First-principles data

## rearranged form of amorphous HfO2 with F, then modified (added HF: 5.0 per nm²), recoil ejection of HF from the surface, kick along the outward normal to the group HF as a whole, which has 1 F-Hf bond to the surface and whose F lies 2.49 Å below the highest atom, 1.19 nm² cell at 0 K, one trajectory after a recoil of 1.587 eV
r2SCAN molecular dynamics results
remark: may be off, as the trajectory didn't conserve energy well; a learned potential made the glass
change in HF height from 0 to 13.3 fs: 0.500 Å
change in HF height from 0 to 28.3 fs: 1.00 Å
change in HF height from 0 to 46.3 fs: 1.54 Å
change in HF height from 0 to 64.3 fs: 2.01 Å
change in HF height from 0 to 85.3 fs: 2.50 Å
change in HF height from 0 to 109.3 fs: 3.01 Å